Computed values

* clean (100)-oriented TiN surface, W atom (in F5W; bonded to 5 F, and to N of the surface) of the adsorbed product of the step WF6 → WF5* + F*, coverage 0.86 per nm²: RPBE ΔSCF on r2SCAN+rVV10 geometries (remark: not checked against measurements; the program warned about the relaxation's electronic state; the product may have lower forms; about the mean of a spin-split line; less sure for a transition metal in a compound) XPS chemical shift of W 4f7/2 vs. W bonded to 6 F in WF6(g) (adsorbate-free surface work function added) -9.69 eV
* bare Ir(111), W atom (bonded to 5 Cl, and to 3 Ir of the surface) of intact adsorbed WCl5, coverage 0.98 per nm²: r2SCAN ΔSCF on r2SCAN+rVV10 geometries (remark: not checked against measurements; about the mean of a spin-split line; less sure for a transition metal in a compound) XPS chemical shift of W 4f7/2 vs. W bonded to 6 F in WF6(g) (adsorbate-free surface work function added) -7.87 eV, W 4f7/2 binding-energy shift excluding final-state relaxation, with the pre-adsorption surface work function added (reference: W bonded to 6 F in gas-phase WF6) -3.63 eV, final-state (FS) term of the W 4f7/2 CLS (ref. W bound to 6 F in WF6 gas, adsorbate-free surface WF added) -4.24 eV
* bare Ru(0001), W atom (in Cl4W; bonded to 4 Cl, and to 3 Ru of the surface) of reacted WCl6 (split into Cl4W (on Ru) and 2 × Cl (on Ru)), coverage 0.99 per nm²: PBEsol ΔSCF on r2SCAN+rVV10 geometries (remark: not checked against measurements; other products may be lower; less sure for a transition metal in a compound) XPS chemical shift of W 4f7/2 vs. W bonded to 6 Cl in WCl6(g) (adsorbate-free surface work function added) -5.29 eV